Computed values

crystal; space group; method; remark; result
K₅AuF₈; I4̄; DFT-r2SCAN; -; volume 17.5 Å³ per atom
RbLu(SO4)2; P2/c; DFT-r2SCAN; -; "electron DOS effective mass 0.51 m₀; effective conduction band density of states (300 K) 9.1e+18 cm^-3; ΔE to next CB 0.22 eV; hole effective mass 16 m₀; hole density-of-states effective mass 14 m₀; effective density of states in the valence band at room temperature 1.3e+21 cm^-3"
PtZn₂; Immm; DFT-r2SCAN; -; "ε1 at 633 nm -9.5; ε″(633 nm) 9.9"
Ta2MoRh; Fm-3m; DFT-r2SCAN; -; "average Bader charge of Ta 1.00 e; average Bader charge of Mo -0.61 e; average Bader charge of Rh -1.38 e"
LaMg5In7; Imm2; DFT-r2SCAN; -; "width of the hyperbolic frequency range 0.00 eV; interband ε2 averaged over 800–2500 nm 68"
HfCoRh2; P4/mmm; DFT-r2SCAN; -; net spin moment 0.61 μ_B/atom
CaTi2Rh2; I4/mmm; DFT-r2SCAN; -; "reflectivity for light of wavelength 450 nm 43 %; reflectivity for light of wavelength 550 nm 42 %; reflectivity for light of wavelength 633 nm 48 %; reflectivity for light of wavelength 650 nm 48 %"
Li₃CaVN₃; R3̄; DFT-r2SCAN; -; "abs(CQ) for Ca 1.43 MHz; highest ν_NQR(Ca) 0.306 MHz; main component Vzz of the EFG tensor at V 10.1 ×10²¹ V/m²; η of the EFG at V 0.00; abs(CQ) for V 12.8 MHz; highest ν_NQR(V) 2.73 MHz"
NaNpP₂O₇; C2; r2SCAN+U; -; site-resolved magnetic moment (Np) 3.45 μB
AgMnInTe₃; Cm; r2SCAN+rVV10; -; "E_above_hull 21 meV atom⁻¹; cohesive energy per atom 3.18 eV per atom; theoretical density 5.62 g/cm³; SOC-corrected formation energy -0.378 eV per atom"
ScZrSnC; P3̄m1; DFT-r2SCAN; -; "average Bader charge of Sc 1.64 e; average Bader charge of Zr 1.62 e; average Bader charge of Sn -1.03 e; average Bader charge of C -2.23 e"
LaNiSb; P63/mmc; DFT-r2SCAN; -; "unscreened Drude plasma frequency ħω_p 2.21 eV; lowest of the three principal unscreened plasma energies 1.35 eV; ħω of the lowest plasmon 13.06 eV; solar energy absorption of an opaque layer 55 %; daylight transmission at 10 nm thickness 37 %; width of the hyperbolic frequency range 0.11 eV"
CsRb₃Tl₂F₆; C2/m; r2SCAN shifted to the HSE06 gap; -; "direct-transition absorption onset at α = 1 × 10⁴ cm⁻¹ 5.35 eV; theoretical absorption onset relative to the band gap 0.11 eV; direct-transition absorption onset at α = 10 × 10⁴ cm⁻¹ 5.36 eV; α at 589 nm (direct transitions only) 0.00 per μm; ideal solar cell efficiency for a 0.5 μm thick absorber with direct absorption only 0.0 %"
LiInUCl₆; P3̄1c; r2SCAN+U; -; "E_above_hull 61 meV atom⁻¹; theoretical density 3.45 g/cm³"
La2ZnNiO6; C2/m; r2SCAN+U shifted to the HSE06 gap; -; "theoretical absorption onset relative to the band gap 0.68 eV; direct-transition absorption onset at α = 10 × 10⁴ cm⁻¹ 2.90 eV; α at 589 nm (direct transitions only) 0.00 per μm; ideal solar cell efficiency for a 0.5 μm thick absorber with direct absorption only 5.9 %"
RbZnSnCl₅; C2/c; r2SCAN+rVV10; -; formation enthalpy -1.55 eV per atom
Ho4NiB14; P4/mnc; DFT-r2SCAN; metallic, and in good metals electrons carry most of the heat; "B/G ratio 1.17; longitudinal wave speed cL 7.43 km s⁻¹; shear-wave speed cs 4.70 km s⁻¹; average sound velocity 5.17 km s⁻¹; θD 711 K; κL,min 2.0 W/m-K"
Cu₂CrSiS₄; I4̄2m; r2SCAN shifted to the HSE06 gap; -; "n(E ⊥ c) at 589 nm 2.48; index of refraction along c at a wavelength of 589 nm 3.13"
WBe₁₂; I4/mmm; DFT-r2SCAN; -; "interband ε2 at 3 eV 15; interband ε2 at 5 eV 12"
Mn2Pt3Zn; P4/mmm; DFT-r2SCAN; -; "total DOS at the Fermi energy calculated with SOC 0.19 per eV per atom; cohesive energy with SOC 4.59 eV per atom"
C32H20Cl4Cu2N2O8; C2/m; r2SCAN+rVV10; -; "electron DOS effective mass 17 m₀; effective conduction band density of states (300 K) 1.7e+21 cm^-3; gap to the next-higher conduction band in the same spin channel 0.98 eV; hole effective mass 3.2 m₀; hole density-of-states effective mass 7.9 m₀; effective density of states in the valence band at room temperature 5.6e+20 cm^-3"
beta-copper(II) orthovanadate; -; DFT-r2SCAN; -; "average Bader charge of Cu 1.28 e; average Bader charge of V 2.26 e; average Bader charge of O -1.04 e"
CoCrRuO6; P42nm; r2SCAN+U; -; "average Bader charge of Co 1.59 e; average Bader charge of Cr 2.05 e; average Bader charge of Ru 2.11 e; average Bader charge of O -0.96 e"
CsLaMgSe3; Cmcm; DFT-HSE06; -; "theoretical smallest direct band-gap energy Eg,dir 3.46 eV; theoretical band gap in the presence of spin-orbit coupling 3.23 eV; theoretical Eg^dir (with SOC) 3.34 eV"
Ca₅Au₄; P2₁/c; DFT-r2SCAN; -; "plasma frequency 2.86 eV; RMS Fermi velocity 3.98 ×10⁵ m/s; ρλ 26.1 ×10⁻¹⁶ Ω m²; lowest Drude plasma frequency 2.57 eV; ħω_p (max) 3.11 eV; resistivity–mean free path product along the best axis 23.6 ×10⁻¹⁶ Ω m²"
ZrTiAuN; Cmcm; DFT-r2SCAN; -; "σ_abs/V for a small spherical nanoparticle in water at λ = 400–700 nm 16 μm²/μm³; σ_abs/V for a small spherical nanoparticle in water at λ = 700–1350 nm 4.8 μm²/μm³"
Rb₂CaCuBr₆; P4/mmm; DFT-HSE06; -; maximum magnitude of the atomic-sphere moment μ(Cu) 0.59 μB
CsNaTiS3; C2/c; DFT-HSE06; -; theoretical electronic band gap 2.33 eV
Fr₂TlTaO₄; Imm2; r2SCAN+rVV10; -; energy separation between the two highest valence bands 0.49 eV
La2Sc3; R-3m; DFT-r2SCAN; -; "width of the hyperbolic frequency range 0.00 eV; interband ε2 averaged over 800–2500 nm 54"
Nb₂B; I4/mcm; DFT-r2SCAN; -; "interband ε2 at 0.5 eV 43; interband ε2 at 0.75 eV 44; interband ε2 at 1 eV 41; interband ε2 at 1.25 eV 34; interband ε2 at 1.5 eV 31; interband ε2 at 2 eV 28"
CaNbGe; P4/nmm; DFT-r2SCAN; -; "average Bader charge of Ca 1.34 e; average Bader charge of Nb 0.44 e; average Bader charge of Ge -1.78 e"